Simulation summary

Within r2SCAN-D4//ωB97X-D3(BJ), the loss of H⁻ from ZnHI on gas-phase electron attachment to leave neutral ZnI (remark: not checked against measurements) is found to have a thermodynamic threshold energy at 0 K of 2.51 eV.
Within CCSD(T)//ωB97X-D3(BJ), the loss of F⁻ from WF$_{5}$ on gas-phase electron attachment to leave neutral WF$_{4}$ (remark: not checked against measurements) is found to have a thermodynamic threshold energy at 0 K of 1.20 eV.
dissociative ionization of gas-phase GaH$_{2}$(OH$_{2}$) by electron impact to give GaH(OH$_{2}$)⁺ + H + 2e⁻ was studied in PBE0-D3(BJ)//ωB97X-D3(BJ) (remark: not checked against measurements), where its thermodynamic threshold energy at 0 K equals 9.06 eV.
the gas-phase dissociative electron attachment e⁻ + NMe3 → CH2NMe2⁻ + H (parent molecule: trimethylamine) was studied in B2GP-PLYP-D3(BJ)//ωB97X-D3(BJ) (remark: not checked against measurements), where its thermodynamic threshold energy at 0 K equals 4.17 eV.
Within r2SCAN-D4//ωB97X-D3(BJ), the gas-phase ion-pair formation e⁻ + AlMe(AsH3) → Al(AsH3)⁺ + CH3⁻ + e⁻ (remark: not checked against measurements) is found to have a thermodynamic threshold energy at 0 K of 8.36 eV.
the gas-phase dissociative electron attachment e⁻ + SiMe3(NHSiMe3) → SiMe3 + NHSiMe3⁻ was studied in r2SCAN-D4//ωB97X-D3(BJ) (remark: not checked against measurements), where its thermodynamic threshold energy at 0 K equals 2.98 eV.
dissociative ionization of gas-phase CFClI$_{2}$ by electron impact to give CClI$_{2}$⁺ + F + 2e⁻ was studied in PBE0-D3(BJ)//ωB97X-D3(BJ), where its thermodynamic threshold energy at 0 K equals 11.81 eV.
Within CCSD(T)//ωB97X-D3(BJ), the gas-phase dissociative electron attachment e⁻ + GaEt3 → GaEt2 + C2H5⁻ (remark: not checked against measurements) is found to have a thermodynamic threshold energy at 0 K of 3.28 eV.
the electron-induced heterolytic dissociation W(CO)$_{2}$(PH$_{3}$) → W(CO)(PH$_{3}$)⁻ + CO⁺ in the gas phase was studied in PBE0-D3(BJ)//ωB97X-D3(BJ) (remark: not checked against measurements), where its thermodynamic threshold energy at 0 K equals 15.74 eV.
Within ωB97M-V//ωB97X-D3(BJ), dissociative electron attachment to gas-phase SiCl$_{3}$(O$_{2}$CH) forming O$_{2}$CH⁻ and SiCl$_{3}$ (remark: not checked against measurements) is found to have a thermodynamic threshold energy at 0 K of 1.62 eV.
the gas-phase dissociative ionization e⁻ + ZrF2(OH) → ZrF(OH)⁺ + F + 2 e⁻ was studied in B2GP-PLYP-D3(BJ)//ωB97X-D3(BJ) (remark: not checked against measurements), where its thermodynamic threshold energy at 0 K equals 13.62 eV.
the gas-phase dissociative electron attachment e⁻ + GaMe2(iPr) → GaMe2⁻ + iPr was studied in PBE0-D3(BJ)//ωB97X-D3(BJ) (remark: not checked against measurements), where its thermodynamic threshold energy at 0 K equals 1.78 eV.
the reaction CH$_{2}$SiH$_{3}$(g) + e⁻ → SiH$_{3}$⁺(g) + CH$_{2}$⁻(g) + e⁻ (parent molecule: silylmethyl radical) was studied in ωB97M-V//ωB97X-D3(BJ) (remark: not checked against measurements), where its thermodynamic threshold energy at 0 K equals 11.54 eV.
the gas-phase DEA reaction WHCl$_{5}$ + e⁻ → WHCl$_{4}$⁻ + Cl was studied in B2GP-PLYP-D3(BJ)//ωB97X-D3(BJ) (remark: not checked against measurements), where its thermodynamic threshold energy at 0 K equals -0.67 eV.
the gas-phase dissociative ionization e⁻ + GaHMeCl → GaMeCl + H⁺ + 2 e⁻ was studied in CCSD(T)//ωB97X-D3(BJ) (remark: not checked against measurements), where its thermodynamic threshold energy at 0 K equals 16.96 eV.
Within PBE0-D3(BJ)//ωB97X-D3(BJ), dissociative ionization of gaseous InHFCl into InFCl + H⁺ + 2 e⁻ by electron impact (remark: not checked against measurements) is found to have a thermodynamic threshold energy at 0 K of 16.38 eV.